Crystal; System; Method; Remark; Result
3-layer stack of MoSi2N4 in AbBcBbA CaAbAaC AcCbCcA stacking; sites lettered from the bottom, anions in capitals; r²SCAN+rVV10; -; "interlayer distance between the facing atomic planes of layers 1 and 2 from the bottom 2.994 angstrom; interlayer distance between the facing atomic planes of layers 2 and 3 from the bottom 2.898 angstrom"
gas-phase electron–MoCl₂(OH) collision process yielding the MoCl(OH)⁺ fragment ion, a neutral Cl atom and 2 free electrons; -; ωB97M-V//ωB97X-D3(BJ); not checked against measurements; thermodynamic energy threshold E_thr at 0 K 12.06 eV